{"compound": "Ba2Sr3(BO3)3Br", "space_group": "#20", "method": "DFT (r2SCAN)", "volume [A^3/atom]": 15.9}
{"compound": "YCo3Ti2N4", "space_group": "#12", "method": "DFT (r2SCAN)", "volume [A^3/atom]": 11.1}